Simulation summary

Calculations on hexagonal Tb₁₀Si₃Sb₃ (P6̄2m) with r2SCAN+rVV10 (remark: 4f moments left out) yield a net magnetic moment μ of 0.00 Bohr magnetons per atom.
Calculations on orthorhombic Ni₃Co₇ (Amm2) with r2SCAN yield a net magnetic moment μ of 1.47 Bohr magnetons per atom.
Calculations on tetragonal FeSb₂O₆ (P4₂/mnm) with HSE06 yield a net magnetic moment μ of 0.00 Bohr magnetons per atom.
Calculations on triclinic WSc₇B₂₄O₄₈ (P1) with r2SCAN (remark: the magnetic order is undecided) yield a net magnetic moment μ of 0.04 Bohr magnetons per atom.
With r2SCAN, we obtain for tetragonal Ga₅PtTm (P4/mmm) (remark: 4f moments left out) a net magnetic moment μ of 0.00 Bohr magnetons per atom.
Calculations on AgNi(CN)4 (Cmcm) with r2SCAN+rVV10 yield a net magnetic moment μ of 0.00 Bohr magnetons per atom.
With r2SCAN, we obtain for tetragonal NiEuSi₃ (I4mm) a net magnetic moment μ of 1.33 Bohr magnetons per atom.
Calculations on monoclinic Ti₁₁ZrLa₂₄O₆₀ (Pm) with r2SCAN yield a net magnetic moment μ of 0.00 Bohr magnetons per atom.
With LDA, we obtain for triclinic Zr₅KTe₁₀ (P1̄) a net magnetic moment μ of 0.00 Bohr magnetons per atom.
Calculations on triclinic TiZr₇O₁₆ (P1) with r2SCAN yield a net magnetic moment μ of 0.00 Bohr magnetons per atom.
Calculations on rhombohedral PbGeB₂O₆ (R3̄) with r2SCAN+rVV10 yield a net magnetic moment μ of 0.00 Bohr magnetons per atom.
Calculations on hexagonal Al₃ScC₃ (P6₃/mmc) with r2SCAN yield a net magnetic moment μ of 0.00 Bohr magnetons per atom.
Calculations on rhombohedral BiAu₂Sb₃ (R3̄) with r2SCAN yield a net magnetic moment μ of 0.00 Bohr magnetons per atom.
With r2SCAN, we obtain for orthorhombic Hg₅Lu (Cmmm) a net magnetic moment μ of 0.00 Bohr magnetons per atom.
Calculations on tetragonal AlCuGeSe₄ (I4̄) with B3LYP yield a net magnetic moment μ of 0.00 Bohr magnetons per atom.
With PBEsol, we obtain for cubic MgLa₃N (Pm3̄m) a net magnetic moment μ of 0.00 Bohr magnetons per atom.
With r2SCAN, we obtain for Bi7Ru16AsO48 (Cm) a net magnetic moment μ of 0.09 Bohr magnetons per atom.
Calculations on rhombohedral Hf₄CN₃ (R3̄m) with r2SCAN-L yield a net magnetic moment μ of 0.00 Bohr magnetons per atom.
With r2SCAN, we obtain for orthorhombic Mg₄Te₃S (Pmm2) a net magnetic moment μ of 0.00 Bohr magnetons per atom.
Calculations on tetragonal Ta₄TiN₅ (I4/m) with r2SCAN yield a net magnetic moment μ of 0.00 Bohr magnetons per atom.
With HSE06, we obtain for monoclinic GaTb₃S₂ (C2/m) (remark: 4f moments left out) a net magnetic moment μ of 0.00 Bohr magnetons per atom.
With HSE06, we obtain for tetragonal Sr₄As₂S (I4̄2d) a net magnetic moment μ of 0.00 Bohr magnetons per atom.
Calculations on tetragonal ZnHgCa₁₄O₁₆ (P4/mmm) with HSE06 yield a net magnetic moment μ of 0.00 Bohr magnetons per atom.
With r2SCAN, we obtain for hexagonal SnPdY (P6̄2m) a net magnetic moment μ of 0.00 Bohr magnetons per atom.